La3PTe2 (Immm) by DFT-HSE06 -> calculated E$_{gap}$ with SO coupling 0.00 eV
SnTeY (P4/nmm) by DFT-HSE06 -> calculated E$_{gap}$ with SO coupling 0.00 eV